Calculated properties

cubic diamond (carbon), N_{C}–S_{C} pair, charge 0, spin 1/2, about Cs symmetry, nucleus: C with 4 C at 1.51 to 1.55 Å, 3.95 Å from the atom with the most spin; DD-PBE0 on HSE06 geometries (remark: this charge is never the stable one); A_iso(¹³C): 36.6 MHz; dipolar ¹³C hyperfine coupling constant T (A∥ = a_iso + 2T): 1.12 MHz; Voronoi spin population of the atom: 0.014 electrons
4H-carborundum, Ga_{Si}–Si_{C} pair, 4H polytype, charge 0, spin 1/2, on the hexagonal site of Si and the quasi-cubic site of C, about Cs symmetry, nucleus: C with 3 Si at 1.85 to 1.86 Å and 1 Ga at 1.95 Å, 3.28 Å from the atom with the most spin; HSE06 hybrid DFT; A_iso(¹³C): 6.12 MHz; dipolar ¹³C hyperfine coupling constant T (A∥ = a_iso + 2T): 4.63 MHz; Voronoi spin population of the atom: 0.041 electrons; s-orbital spin population in the atom's PAW sphere: 0.002 electrons; l = 1 component of the spin population in the atom's PAW sphere: 0.022 electrons
bixbyite indium sesquioxide (No. 206), C_{O}–H_{i} pair, charge 0, spin 1/2, about C1 symmetry, nucleus: C with 1 H at 1.10 Å and 4 In at 2.16 to 2.48 Å, part of the defect and with the most spin; HSE06 hybrid DFT (remark: this charge is never the stable one); A_iso(¹³C): 58.3 MHz; dipolar ¹³C hyperfine coupling constant T (A∥ = a_iso + 2T): 59.7 MHz; Voronoi spin population of the atom: 0.651 electrons; s-orbital spin population in the atom's PAW sphere: 0.020 electrons; l = 1 component of the spin population in the atom's PAW sphere: 0.338 electrons
HfO2 (Pca21), C on O's site next to F on O's site, charge +2, spin 1/2, on the O site with 3 Hf at a mean 2.10 Å and the O site with 3 Hf at a mean 2.10 Å, about C1 symmetry, nucleus: C with 1 O at 1.43 Å and 4 Hf at 2.17 to 2.85 Å, part of the defect and with the most spin; PBEsol on HSE06 geometries (remark: the electron may be partly the host's own); A_iso(¹³C): 29.8 MHz; dipolar ¹³C hyperfine coupling constant T (A∥ = a_iso + 2T): 51.9 MHz; Voronoi spin population of the atom: 0.576 electrons